Crystal & Case & Method & Remark & Core-level Al 2p3/2 binding-energy shift (relative to the substrate's own line) [eV] & Initial-state part of the Al 2p3/2 shift (relative to the substrate's own line) [eV] & Final-state (screening) part of the Al 2p3/2 shift (relative to the substrate's own line) [eV] \\
\hline
hydroxyl-covered (0001) face of alpha-Al₂O₃ bearing 15.3 bridged OH groups per square nanometre & surface Al atom (bonded to 5 O; 1.4 Å below the adsorbate-free surface's top heavy atom) beside intact adsorbed AlMe, adsorbed at a surface density of 0.73 × 10¹⁴ per cm² & r2SCAN ΔSCF on r2SCAN+rVV10 geometries & its lab check passed, but had no case like this; at best metastable, as a reacted form is lower; a bond of the surface opens & 0.42 & 0.29 & 0.13 \\